Simulation summary

non-crystalline In–Ga–Zn oxide with [In]:[Ga]:[Zn] = 1:1:4, O atom (bonded to 1 In, 1 Ga and 1 Zn; 2.80 Å from the defect) at an O vacancy holding one H (charge -1; as H on metal; the missing O was bonded to 2 Ga and 1 Zn; nearest metals Ga at 1.8 Å, Zn at 1.9 Å, Ga at 2.7 Å, Ga at 3.1 Å and Ga at 3.4 Å)
functional: DFT-r2SCAN
remark: such values missed their lab check; a learned potential made the glass; it may ionize in a larger cell; metals trap two of the electrons, and in HSE06 such forms are almost never as stable as charge +1
quadrupole coupling C_Q of ¹⁷O: 5.32 MHz
field-gradient asymmetry η: 0.41

In2O3 with an amorphous structure, O atom (bonded to 4 In at 2.15 to 2.38 Å), quenched structure 4, no defects
functional: r2SCAN with semicore states
remark: such values missed their lab check; a learned potential made the glass
quadrupole coupling C_Q of ¹⁷O: -2.75 MHz

non-crystalline In–Ga–Zn oxide with [In]:[Ga]:[Zn] = 1:1:2, O atom (bonded to 1 In and 2 Ga; 2.88 Å from the defect) at an O vacancy (charge +2; the missing O was bonded to 2 Ga and 1 Zn; nearest metals Zn at 1.9 Å, Ga at 2.2 Å, Zn at 2.5 Å, Zn at 2.6 Å and Ga at 2.9 Å)
functional: HSE06 on r2SCAN geometries
remark: such values missed their lab check; a learned potential made the glass; includes a lasting rearrangement of the glass
quadrupole coupling C_Q of ¹⁷O: 5.03 MHz

non-crystalline In–Ga–Zn oxide with [In]:[Ga]:[Zn] = 2:1:1, O atom (neighbours Ga at 1.91 Å (which has 5 O), In at 2.08 Å (4 O), In at 2.25 Å (6 O), In at 2.43 Å (5 O); 3.39 Å from the defect) at an O vacancy holding one H (charge +1; as H on metal; the missing O was bonded to 3 In and 1 Zn; nearest metals In at 1.9 Å, In at 2.2 Å, In at 2.3 Å, Ga at 3.5 Å and Zn at 3.5 Å)
functional: LAK on r2SCAN geometries
remark: such values missed their lab check; a learned potential made the glass; includes a lasting rearrangement of the glass
quadrupole coupling C_Q of ¹⁷O: -2.40 MHz
field-gradient asymmetry η: 0.37

underdense amorphous InGaZnO4 of density 5.24 g/cm³, O atom (bonded to 2 In, 1 Ga and 1 Zn at 1.89 to 2.50 Å), quenched structure 8, no defects
functional: DFT-r2SCAN
remark: such values missed their lab check; a learned potential made the glass
quadrupole coupling C_Q of ¹⁷O: 2.67 MHz
field-gradient asymmetry η: 0.85

non-crystalline In–Ga–Zn oxide with [In]:[Ga]:[Zn] = 2:3:1, O atom (bonded to 1 In, 1 Ga and 1 Zn at 1.82 to 2.08 Å), quenched structure 1, no defects
functional: HSE06 on r2SCAN geometries
remark: such values missed their lab check; a learned potential made the glass
quadrupole coupling C_Q of ¹⁷O: 5.18 MHz

indium zinc oxide (amorphous, 1 In per 1 Zn), O atom (bonded to 2 In and 1 Zn; 3.79 Å from the defect) at an O vacancy (charge 0; the missing O was bonded to 3 In and 1 Zn; nearest metals Zn at 1.9 Å, In at 2.1 Å, In at 2.2 Å, In at 2.7 Å and Zn at 3.3 Å)
functional: LAK on r2SCAN geometries
remark: such values missed their lab check; a learned potential made the glass; the structure isn't a minimum in HSE06; it may ionize in a larger cell; the sign means little, as η is near 1
quadrupole coupling C_Q of ¹⁷O: 3.42 MHz

non-crystalline In–Ga–Zn oxide with [In]:[Ga]:[Zn] = 2:2:1, O atom (bonded to 2 Ga and 2 Zn; 2.46 Å from the defect) at interstitial H (charge +1; as a hydroxyl; nearest metals Ga at 2.2 Å, Ga at 2.5 Å, Ga at 2.7 Å, In at 2.8 Å and Ga at 3.3 Å)
functional: DFT-r2SCAN
remark: such values missed their lab check; a learned potential made the glass
quadrupole coupling C_Q of ¹⁷O: -2.81 MHz
field-gradient asymmetry η: 0.66

indium zinc oxide (amorphous, 2 In per 1 Zn), O atom (bonded to 3 In and 1 Zn; 2.73 Å from the defect) at an O vacancy holding one H (charge -1; as H on metal; the missing O was bonded to 3 In and 1 Zn; nearest metals Zn at 1.8 Å, In at 1.8 Å, In at 2.2 Å, Zn at 2.9 Å and In at 3.2 Å)
functional: DFT-r2SCAN
remark: such values missed their lab check; a learned potential made the glass; it may ionize in a larger cell; metals trap two of the electrons, and in HSE06 such forms are almost never as stable as charge +1
quadrupole coupling C_Q of ¹⁷O: -2.24 MHz
field-gradient asymmetry η: 0.32

non-crystalline In–Ga–Zn oxide with [In]:[Ga]:[Zn] = 1:2:1, O atom (bonded to 1 In, 2 Ga and 1 Zn at 1.88 to 2.23 Å), quenched structure 4, no defects
functional: HSE06 on r2SCAN geometries
remark: such values missed their lab check; a learned potential made the glass
quadrupole coupling C_Q of ¹⁷O: -1.10 MHz

amorphous In-Ga-Zn oxide (In:Ga:Zn = 3:1:2), O atom (bonded to 4 In at 2.17 to 2.33 Å), defect-free, quenched sample 6
functional: HSE06 on r2SCAN geometries
remark: such values missed their lab check; a learned potential made the glass
quadrupole coupling C_Q of ¹⁷O: 4.49 MHz

indium zinc oxide (amorphous, 1 In per 2 Zn), O atom (bonded to 1 In and 3 Zn; 2.76 Å from the defect) at an O vacancy holding one H (charge +1; as H on metal; the missing O was bonded to 1 In and 3 Zn; nearest metals Zn at 1.6 Å, Zn at 2.3 Å, In at 2.3 Å, Zn at 2.9 Å and Zn at 3.6 Å)
functional: DFT-r2SCAN
remark: such values missed their lab check; a learned potential made the glass; includes a lasting rearrangement of the glass
quadrupole coupling C_Q of ¹⁷O: 2.19 MHz
field-gradient asymmetry η: 0.52

non-crystalline In–Ga–Zn oxide with [In]:[Ga]:[Zn] = 4:2:3, O atom (bonded to 3 In; to 4 In without the defect; 2.99 Å from the defect) at an O vacancy (charge +2; the missing O was bonded to 2 In, 1 Ga and 1 Zn; nearest metals Ga at 2.1 Å, In at 2.4 Å, In at 2.5 Å, Zn at 2.7 Å and In at 3.0 Å)
functional: LAK on r2SCAN geometries
remark: such values missed their lab check; a learned potential made the glass
quadrupole coupling C_Q of ¹⁷O: -3.26 MHz

gallium zinc oxide (amorphous, 2 Ga per 1 Zn), O atom (bonded to 2 Ga and 1 Zn; 3.76 Å from the defect) at interstitial H (charge -1; as a hydroxyl; nearest metals Ga at 2.4 Å, Zn at 2.4 Å, Ga at 2.7 Å, Ga at 2.9 Å and Ga at 2.9 Å)
functional: LAK on r2SCAN geometries
remark: such values missed their lab check; a learned potential made the glass; metals trap two of the electrons, and in HSE06 such forms are almost never as stable as charge +1; includes a lasting rearrangement of the glass
quadrupole coupling C_Q of ¹⁷O: 4.88 MHz

indium gallium oxide (amorphous, 1 In per 5 Ga), O atom (bonded to 3 Ga; 3.15 Å from the defect) at an O vacancy (charge 0; the missing O was bonded to 3 Ga; nearest metals Ga at 1.5 Å, Ga at 1.8 Å, Ga at 2.1 Å, Ga at 3.2 Å and Ga at 3.5 Å)
functional: HSE06 on r2SCAN geometries
remark: such values missed their lab check; a learned potential made the glass
quadrupole coupling C_Q of ¹⁷O: 3.65 MHz

indium gallium oxide (amorphous, 2 In per 1 Ga), O atom (bonded to 3 In and 1 Ga; 3.59 Å from the defect) at an O vacancy (charge +2; the missing O was bonded to 1 In and 2 Ga; nearest metals Ga at 2.3 Å, Ga at 2.4 Å, In at 2.4 Å, Ga at 3.1 Å and Ga at 3.1 Å)
functional: HSE06 on r2SCAN geometries
remark: such values missed their lab check; a learned potential made the glass; the structure isn't a minimum in HSE06; includes a lasting rearrangement of the glass
quadrupole coupling C_Q of ¹⁷O: 3.16 MHz